Relaxed structures from a DFT study of interstitial H near the interface of SiO2 on the polar faces of 4H-SiC (model 3)

They can include metastable forms and reference structures, such as a clean host or a free molecule. Learned potentials proposed many of the starting structures, and made any amorphous part.

A periodic cell (C182H17O124Si238, net moment 1 μB), relaxed in HSE06:
561
Lattice="10.6704 11.089 0 -11.524 11.089 0 -0.2774 0.1456 26.3739" pbc="T T T"
C 4.113 4.495 0.609
C 3.269 7.486 0.592
C 3.687 15.584 0.614
C 2.842 18.574 0.595
C -0.973 3.014 0.742
C -5.594 9.645 0.689
C 5.504 9.648 0.689
C -3.496 11.878 0.681
C 7.602 11.88 0.683
C -6.5 12.615 0.709
C 4.598 12.616 0.712
C -1.399 14.103 0.739
C -4.395 14.855 0.683
C 6.702 14.856 0.685
C 0.033 0.055 0.759
C 1.951 2.184 0.758
C 1.148 5.221 0.755
C -1.807 5.969 0.802
C -4.791 6.71 0.772
C 6.307 6.711 0.769
C 0.329 8.173 0.801
C -2.59 8.981 0.823
C 8.508 8.981 0.823
C -8.69 10.413 0.842
C 2.408 10.413 0.841
C -0.393 11.143 0.758
C 1.525 13.272 0.757
C 0.722 16.311 0.755
C -2.233 17.059 0.8
C -0.098 19.263 0.801
Si -7.816 13.841 1.244
Si 3.282 13.841 1.247
Si 0.721 3.498 1.349
Si -2.255 4.244 1.332
Si 2.86 5.742 1.27
Si -6.092 7.941 1.31
Si 5.006 7.943 1.308
Si -6.916 10.885 1.291
Si 4.183 10.886 1.292
Si -1.757 12.354 1.284
Si 9.34 12.355 1.287
Si -4.792 13.117 1.316
Si 6.306 13.119 1.319
Si 0.295 14.587 1.347
Si -2.682 15.333 1.327
Si -5.683 16.072 1.308
Si 5.414 16.071 1.312
Si 2.433 16.83 1.274
Si -0.111 6.457 1.377
Si -3.075 7.205 1.357
Si 2.025 8.66 1.379
Si -0.873 9.446 1.415
Si -3.927 10.183 1.375
Si 7.172 10.185 1.376
Si -0.537 17.547 1.376
Si -3.501 18.295 1.356
Si 1.598 19.749 1.381
Si -1.299 20.536 1.416
Si -9.903 11.634 1.631
Si 1.194 11.634 1.63
C 0.742 3.498 3.239
C -2.248 4.237 3.224
C 2.88 5.731 3.181
C -3.087 7.215 3.239
C -6.094 7.94 3.205
C 5.004 7.942 3.203
C -3.937 10.161 3.245
C 7.162 10.164 3.247
C -6.934 10.887 3.204
C 4.164 10.888 3.205
C -1.8 12.364 3.204
C 9.298 12.365 3.209
C -4.802 13.11 3.203
C 6.296 13.112 3.207
C -7.807 13.85 3.169
C 3.291 13.85 3.172
C 0.315 14.588 3.236
C -2.676 15.326 3.219
C -5.671 16.069 3.197
C 5.426 16.068 3.201
C 2.453 16.819 3.184
C -3.513 18.306 3.238
C -0.103 6.459 3.259
C 2.036 8.666 3.264
C -0.925 9.425 3.289
C -0.529 17.549 3.257
C 1.609 19.755 3.267
C -1.351 20.516 3.291
C -9.914 11.632 3.42
C 1.183 11.631 3.419
Si 2.454 4.002 3.831
Si -3.527 5.474 3.843
Si 4.578 6.216 3.833
Si -5.228 11.386 3.85
Si -3.09 13.598 3.837
Si 8.007 13.598 3.843
Si -6.093 14.345 3.82
Si 5.005 14.344 3.826
Si 2.027 15.09 3.832
Si -3.954 16.565 3.838
Si 4.152 17.303 3.837
Si 0.306 1.793 3.913
Si -0.538 4.736 3.866
Si 1.606 6.944 3.873
Si -1.377 7.695 3.884
Si -4.381 8.431 3.853
Si 6.718 8.434 3.853
Si -7.359 9.168 3.867
Si 3.738 9.17 3.865
Si 0.763 9.884 3.947
Si -2.223 10.652 3.875
Si 8.875 10.653 3.879
Si 5.87 11.388 3.853
Si -8.184 12.137 3.89
Si 2.914 12.137 3.891
Si -0.122 12.882 3.908
Si -0.965 15.826 3.861
Si 1.179 18.032 3.875
Si -1.803 18.786 3.883
Si 0.337 20.974 3.95
C 2.459 4.001 5.732
C -3.525 5.473 5.738
C 4.583 6.218 5.728
C -4.382 8.425 5.745
C 6.717 8.43 5.746
C -5.228 11.381 5.741
C 5.871 11.384 5.746
C -3.092 13.601 5.733
C 8.006 13.6 5.74
C -6.086 14.345 5.718
C 5.012 14.344 5.725
C 2.032 15.088 5.734
C -3.952 16.566 5.732
C 4.157 17.303 5.734
C 0.316 1.787 5.791
C -0.53 4.739 5.758
C 1.608 6.95 5.763
C -1.384 7.693 5.772
C -7.361 9.17 5.761
C 3.736 9.175 5.758
C 0.756 9.897 5.816
C -2.234 10.645 5.764
C 8.865 10.647 5.769
C -8.198 12.133 5.774
C 2.899 12.134 5.775
C -0.112 12.875 5.784
C -0.958 15.83 5.751
C 1.182 18.038 5.766
C -1.808 18.785 5.771
C 0.331 20.988 5.822
Si -4.805 13.11 6.346
Si -5.663 16.073 6.346
Si 0.755 3.514 6.385
Si -2.238 4.242 6.361
Si 2.885 5.721 6.373
Si -0.098 6.464 6.387
Si -3.096 7.198 6.37
Si -6.086 7.932 6.376
Si 5.011 7.937 6.371
Si 2.038 8.668 6.408
Si -0.959 9.412 6.409
Si -3.946 10.146 6.369
Si 7.153 10.151 6.376
Si -6.929 10.891 6.383
Si 4.169 10.894 6.386
Si -9.916 11.64 6.405
Si 1.179 11.637 6.397
Si -1.817 12.372 6.378
Si 9.281 12.372 6.388
Si 6.294 13.112 6.356
Si -7.785 13.862 6.367
Si 3.312 13.862 6.373
Si 0.324 14.604 6.377
Si -2.666 15.333 6.351
Si 5.436 16.07 6.355
Si 2.458 16.807 6.377
Si -0.526 17.553 6.387
Si -3.52 18.29 6.367
Si 1.611 19.756 6.412
Si -1.384 20.503 6.415
C -2.228 4.246 8.243
C -4.807 13.105 8.226
C 6.292 13.11 8.238
C -7.791 13.86 8.246
C -2.658 15.338 8.23
C -5.665 16.074 8.23
C 5.436 16.068 8.242
C -3.513 18.293 8.249
C 0.763 3.513 8.27
C 2.883 5.724 8.262
C -0.09 6.475 8.274
C -3.091 7.198 8.254
C -6.088 7.925 8.266
C 5.008 7.934 8.258
C 2.035 8.674 8.295
C -0.958 9.415 8.297
C -3.945 10.135 8.255
C 7.155 10.144 8.264
C -6.937 10.887 8.263
C 4.162 10.892 8.267
C -9.921 11.641 8.297
C 1.171 11.634 8.285
C -1.814 12.366 8.25
C 9.284 12.367 8.264
C 3.303 13.859 8.256
C 0.325 14.604 8.26
C 2.455 16.809 8.267
C -0.519 17.563 8.275
C 1.607 19.76 8.299
C -1.381 20.508 8.303
Si -4.373 14.84 8.825
Si 6.727 14.84 8.849
Si 2.041 2.28 8.913
Si -0.948 3.001 8.871
Si 4.15 4.488 8.882
Si 1.182 5.239 8.907
Si -1.798 5.98 8.875
Si -4.793 6.7 8.881
Si 6.306 6.712 8.863
Si 3.306 7.438 8.92
Si 0.329 8.197 8.939
Si -2.658 8.91 8.918
Si 8.441 8.916 8.921
Si -5.655 9.651 8.883
Si 5.443 9.657 8.885
Si -8.642 10.398 8.915
Si 2.456 10.401 8.912
Si -0.543 11.142 8.919
Si 10.56 11.146 8.931
Si -3.521 11.866 8.854
Si 7.575 11.877 8.876
Si -6.523 12.621 8.865
Si 4.581 12.624 8.878
Si 1.595 13.365 8.893
Si -1.386 14.09 8.861
Si 3.728 15.578 8.894
Si 0.751 16.325 8.906
Si -2.227 17.068 8.874
Si 2.877 18.523 8.924
Si -0.1 19.283 8.944
C -0.939 2.991 10.743
C -3.927 3.755 10.719
C -3.529 11.851 10.723
C -6.533 12.618 10.746
C -1.392 14.078 10.736
C -4.369 14.841 10.685
C -5.208 17.804 10.738
C -0.117 0.066 10.839
C 4.142 4.488 10.773
C 1.18 5.244 10.803
C -1.773 5.99 10.753
C -4.784 6.695 10.765
C 3.299 7.434 10.83
C -2.648 8.897 10.829
C -5.658 9.64 10.766
C 5.442 9.651 10.768
C -8.645 10.402 10.807
C 2.454 10.408 10.807
C -0.556 11.148 10.825
C 7.565 11.872 10.754
C 4.571 12.627 10.764
C -9.475 13.374 10.817
C 1.58 13.366 10.779
C 3.723 15.575 10.79
C 0.746 16.327 10.804
C -2.209 17.073 10.756
C 2.868 18.517 10.831
C -3.072 19.998 10.833
C 0.339 8.217 10.854
C -0.093 19.298 10.862
Si -2.195 4.254 11.296
Si -4.807 13.106 11.267
Si 6.292 13.13 11.335
Si -2.653 15.336 11.293
Si -5.653 16.074 11.291
Si 0.749 3.516 11.397
Si -0.08 6.487 11.444
Si -3.074 7.151 11.435
Si -6.077 7.909 11.391
Si 5.024 7.92 11.384
Si -3.948 10.131 11.379
Si 7.151 10.145 11.388
Si -6.928 10.886 11.384
Si 4.172 10.893 11.389
Si -9.918 11.648 11.431
Si 1.16 11.643 11.414
Si -1.869 12.378 11.411
Si 9.24 12.389 11.425
Si 3.282 13.852 11.405
Si 0.292 14.601 11.387
Si 5.455 16.053 11.357
Si -3.503 18.248 11.427
Si 2.873 5.703 11.472
Si -9.05 8.694 11.489
Si 2.051 8.699 11.491
Si -0.954 9.434 11.504
Si -7.762 13.865 11.459
Si 2.443 16.787 11.472
Si -0.516 17.566 11.455
Si -1.377 20.529 11.511
C -2.138 4.275 13.105
C -4.812 13.084 13.074
C -2.629 15.348 13.112
C -5.671 16.079 13.102
C 6.278 13.141 13.18
C 5.449 16.027 13.209
C 0.734 3.523 13.273
C -0.045 6.511 13.35
C -6.07 7.87 13.262
C 5.034 7.889 13.257
C -3.962 10.102 13.253
C 7.138 10.127 13.26
C -6.906 10.88 13.266
C 4.191 10.892 13.273
C -9.915 11.682 13.312
C 1.145 11.665 13.295
C -1.929 12.39 13.335
C 9.184 12.409 13.346
C 3.232 13.835 13.304
C 0.245 14.61 13.265
C -3.497 18.2 13.349
C 2.872 5.682 13.435
C -3.068 7.096 13.358
C -9.015 8.723 13.423
C 2.088 8.729 13.432
C -7.72 13.87 13.436
C 2.438 16.759 13.429
C -0.49 17.581 13.374
C -0.95 9.459 13.464
C -1.37 20.558 13.469
Si 0.246 1.807 13.825
Si -4.357 8.342 13.838
Si 6.747 8.363 13.828
Si -5.2 11.422 13.759
Si 5.895 11.437 13.797
Si -0.209 12.885 13.819
Si -3.25 13.747 13.836
Si 4.964 14.321 13.819
Si -2.769 2.704 13.876
Si -0.526 4.787 13.865
Si -3.499 5.252 13.9
Si 4.641 6.146 13.85
Si -8.16 12.113 13.906
Si 2.887 12.099 13.87
Si -5.874 14.392 13.866
Si -1.03 15.857 13.871
Si -3.994 16.357 13.86
Si 4.208 17.222 13.883
Si 2.406 3.914 14.03
Si 1.655 7.003 14.034
Si -1.378 7.683 13.996
Si -7.238 9.158 13.956
Si 3.866 9.168 13.964
Si -2.326 10.66 13.982
Si 8.78 10.677 13.989
Si 1.917 14.999 13.993
Si 1.225 18.085 14.03
Si -1.811 18.78 14.001
Si -10.289 9.998 14.057
Si 0.795 9.991 14.056
C -4.364 14.821 15.079
C -3.38 3.885 15.322
O 0.094 1.882 15.434
O 6.734 8.269 15.45
O 6.019 11.619 15.413
O -5.066 11.654 15.372
O -0.35 12.96 15.43
O -0.672 4.929 15.509
O 4.889 5.947 15.457
O -6.257 5.983 15.492
H -1.388 7.65 15.477
O -4.388 8.245 15.462
O -8.099 11.93 15.528
O 2.966 11.961 15.497
O -1.33 15.933 15.503
H -1.829 18.749 15.483
O -6.86 9.146 15.585
O 4.254 9.137 15.595
O -2.638 10.679 15.616
O 8.473 10.692 15.624
O 1.611 14.72 15.628
O 2.075 3.622 15.66
O 1.741 7.176 15.68
O -10.08 10.247 15.701
O 1.012 10.256 15.699
O 1.355 18.288 15.666
H 6.384 14.706 15.867
H -2.621 4.09 16.062
H -4.362 14.811 16.163
Si -3.982 11.104 16.436
Si 1.025 2.648 16.5
Si -5.542 8.744 16.483
Si 5.587 8.747 16.483
Si 7.131 11.097 16.458
Si 0.576 13.746 16.487
Si -9.123 11.257 16.582
Si 1.966 11.279 16.57
Si -0.48 4.919 17.112
Si 4.767 6.051 17.053
Si -1.015 15.987 17.086
Si 4.28 17.151 17.085
Si 1.91 6.777 17.241
Si 1.437 17.855 17.223
O 6.34 9.937 17.286
O -4.791 9.953 17.258
O -9.822 12.533 17.318
O 1.266 12.552 17.311
O 0.016 3.429 17.495
O 3.238 5.919 17.481
O -5.885 7.548 17.513
O 5.285 7.525 17.492
O -3.606 12.285 17.452
O 7.504 12.288 17.461
O -0.425 14.533 17.482
O 0.16 16.974 17.482
O 2.748 16.974 17.504
O 0.704 5.836 17.622
O -8.374 10.539 17.806
O 2.732 10.571 17.79
O -5.979 15.936 17.771
O 5.088 15.96 17.79
O -1.699 5.542 17.988
O -2.193 16.593 18.023
O 1.862 7.899 18.404
O 1.397 18.952 18.41
Si -3.903 12.744 18.949
Si 7.196 12.763 18.95
O -4.461 14.257 19.003
O 6.636 14.275 18.991
Si -5.77 15.186 19.185
Si 5.328 15.201 19.193
Si -1.444 6.307 19.424
O -0.553 7.678 19.417
Si -8.506 10.543 19.419
Si 2.606 10.559 19.404
Si -1.89 17.372 19.442
O -1.002 18.745 19.43
O -7.031 14.264 19.608
O 4.072 14.282 19.633
Si 0.945 8.249 19.707
O -4.979 11.766 19.675
O 6.117 11.789 19.678
Si 0.495 19.318 19.717
O -9.927 9.839 19.834
O 1.186 9.859 19.827
O -2.509 12.668 19.769
O 8.588 12.687 19.775
O -7.256 9.63 19.916
O 3.856 9.642 19.899
O -2.906 6.724 19.95
O 2.664 12.053 20.044
O -3.338 17.792 19.999
O -8.447 12.04 20.05
O -5.069 5.233 20.321
O -5.518 16.312 20.312
O -0.699 5.21 20.367
O -1.11 16.278 20.362
O -5.206 7.881 20.504
O 5.884 7.873 20.507
Si -7.659 13.281 20.743
Si -4.291 6.577 20.758
Si 3.442 13.287 20.755
Si -4.74 17.649 20.773
Si -6.308 8.944 21.031
Si 4.793 8.953 21.023
O 1.389 7.648 21.156
O 0.952 18.724 21.165
Si -5.231 11.695 21.285
Si 5.869 11.705 21.287
Si -2.453 12.762 21.375
Si 8.646 12.773 21.38
O -5.503 10.168 21.741
O 5.606 10.173 21.73
O -6.483 12.638 21.653
O 4.614 12.64 21.666
O -8.571 14.164 21.734
O 2.515 14.154 21.747
O -1.639 3.176 21.806
Si -0.726 4.498 21.814
O -2.073 14.256 21.8
Si -1.158 15.577 21.814
O -7.269 8.139 22.04
O 3.827 8.163 22.038
O -1.398 11.728 22.011
O 9.698 11.733 22.012
O -3.909 12.331 21.965
O 7.19 12.342 21.97
O 2.817 5.723 22.088
O 2.379 16.799 22.095
O -3.934 6.403 22.33
Si 2.491 7.299 22.291
O -4.405 17.463 22.349
Si 2.058 18.376 22.295
O 0.724 4.16 22.405
O 0.283 15.24 22.427
Si 2.32 4.273 22.605
Si 1.882 15.352 22.619
O -1.438 5.522 22.819
O -1.886 16.614 22.793
O -2.339 9.629 23.28
O 8.766 9.626 23.28
Si -2.832 5.994 23.427
Si -3.275 17.074 23.425
Si -1.595 11.057 23.459
Si 9.504 11.057 23.458
O 2.038 7.61 23.853
O 1.609 18.692 23.857
O -11.222 11.044 24.129
O -0.127 11.041 24.13
O 2.713 4.198 24.191
O 2.279 15.282 24.203
O -2.423 7.273 24.306
O -2.864 18.356 24.297
Si -3.026 8.734 24.439
Si -3.452 19.824 24.436
O -3.372 4.933 24.489
O -4.631 8.624 24.544
O 6.466 8.636 24.54
O -2.504 11.912 24.473
O 8.593 11.906 24.476
O -3.779 16.003 24.495
O -6.254 15.209 24.623
O 4.837 15.195 24.63
O -7.123 9.102 24.699
O 3.974 9.109 24.7
O -5.14 11.103 24.686
O 5.952 11.115 24.689
O -4.383 13.518 24.678
O 6.734 13.528 24.679
O 4.079 6.403 24.771
O 3.652 17.485 24.774
Si 3.912 4.821 25.112
Si -7.921 7.726 25.058
Si 3.177 7.732 25.055
Si 3.482 15.904 25.119
Si -5.705 9.672 25.21
Si 5.391 9.681 25.209
Si -3.935 12.08 25.203
Si 7.164 12.086 25.205
Si -4.773 14.964 25.205
Si 6.323 14.969 25.205
Si -10.704 11.489 25.581
Si 0.394 11.487 25.58
O 1.361 1.969 25.733
O 0.936 13.057 25.732
O -2.544 9.414 25.814
O 8.557 9.407 25.814
O -9.357 10.557 25.809
O 1.742 10.556 25.808
H -1.216 3.182 26.019
H 0.814 5.358 26.031
H 6.049 6.86 26.049
H -6.771 12.742 25.985
H 4.327 12.745 25.988
H -1.641 14.271 26.016
H 0.391 16.448 26.031
H -2.054 6.133 26.087
H -5.05 6.856 26.052
H 0.049 8.329 26.078
H -2.481 17.224 26.085
H -0.376 19.421 26.079
